Crystal & Space group & System & Theory & Remark & Result \\
\hline
magnesium zinc mercury telluride (MgZnHgTe3) & C222_1 & - & PBE & doubtful: it includes the strain energy of another functional's geometry & energy per atom referenced to the Imm2 atomic arrangement 0.651 meV atom⁻¹ \\
Au-Cu-Sn compound AuCu5Sn6 & C2/m & +0.5% [100] uniaxial strain & PBEsol & - & d_max from Au to its first coordination shell 2.810 angstrom; strain averaged over the two transverse directions -0.176 % \\
3R beta-In2Se3 & - & at the lattice parameters of Sb2Se3 & PBE+D3(BJ) & - & ⟨dNN⟩ 2.739 angstrom; mean distance d_avg of the 6 nearest atoms from the In site 2.829 angstrom \\
ordered In0.5Ga0.25Al0.25N & P3m1 & +0.5% (0001) biaxial strain & GW (G0W0@PBEsol) & - & calculated minimum vertical band gap 1.141 eV \\